Simulation summary

* gas-phase reaction CH3CH2OH + Si(CH3)(OSiH3)3 → CH4 + Si(OSiH3)3(OCH2CH3), second reactant: a molecular model of a methyl; surface modeled: a low-k organosilicate: ωB97X-D3(BJ) ΔS_rxn at 298 K and 1 bar -25.2 J/(mol K), ΣZPE(products) − ΣZPE(reactants) -2.0 kJ/mol
* gas-phase ligand exchange Cu(iPr-amd) + AlCl3 → CuCl + Al(iPr-amd)Cl2, iPr-amd: N,N'-diisopropylacetamidinate: ωB97X-D3(BJ) ΔS_rxn at 298 K and 1 bar -19.3 J/(mol K), ΣZPE(products) − ΣZPE(reactants) 4.1 kJ/mol
* reaction TiCl₄(g) + SiH₂Cl₂(g) → Ti(SiHCl₂)Cl₃(g) + HCl(g): ωB97X-D3(BJ) ΔS_rxn at 298 K and 1 bar 1.4 J/(mol K), ΣZPE(products) − ΣZPE(reactants) -6.8 kJ/mol
* gas-phase oxidative addition of CH₄ to Ru(CO)₃ to form RuH(CH₃)(CO)₃: ωB97X-D3(BJ) ΔS_rxn at 298 K and 1 bar -140.7 J/(mol K), ΣZPE(products) − ΣZPE(reactants) 1.3 kJ/mol
* gas-phase reaction C6H5NH2 + cyclo[CH2SiH2CH2SiH2] → C6H5NHSiH2CH2SiH2CH3, second reactant: a molecular model of a carbosilane ring of two Si; surface modeled: a low-k organosilicate: ωB97X-D3(BJ) ΔS_rxn at 298 K and 1 bar -153.3 J/(mol K), ΣZPE(products) − ΣZPE(reactants) 5.4 kJ/mol
* vapor-phase conversion of WCl₅ and SiH₃ into WCl₄ and SiH₃Cl by an abstraction mechanism: ωB97X-D3(BJ) ΔS_rxn at 298 K and 1 bar 7.3 J/(mol K), ΣZPE(products) − ΣZPE(reactants) 8.6 kJ/mol
* gas-phase ligand-exchange reaction RhCl₃ + AlI₃ → RhCl₂I + AlClI₂: ωB97X-D3(BJ) (remark: a ground state's spin is unsure) ΔS_rxn at 298 K and 1 bar 23.3 J/(mol K), ΣZPE(products) − ΣZPE(reactants) -0.2 kJ/mol
* the gas-phase ligand exchange HfCl4 + BH3 → HfHCl3 + BH2Cl: ωB97X-D3(BJ) ΔS_rxn at 298 K and 1 bar 27.7 J/(mol K), ΣZPE(products) − ΣZPE(reactants) 0.0 kJ/mol